Calculated properties

low-density a-InGaZnO4 model with ρ = 5.53 g·cm⁻³, In atom (bonded to 5 O; 2.97 Å from the defect) at an O vacancy holding one H (charge -1; as H on metal; the missing O was bonded to 4 In; nearest metals In at 1.9 Å, In at 2.0 Å, In at 2.5 Å, In at 2.7 Å and Ga at 3.6 Å) by r2SCAN (remark: not checked against measurements; a learned potential made the glass; metals trap two of the electrons, and in HSE06 such forms are almost never as stable as charge +1; includes a lasting rearrangement of the glass; without the cell's charged background, about 0.2 eV higher per unit of positive charge; with the core hole its sign may differ) → In 1s binding energy shift in the initial-state approximation, relative to the In mean in the pristine film -0.40 eV, initial-state contribution to the In 1s binding energy shift, referenced to the same atom with no defect present -0.32 eV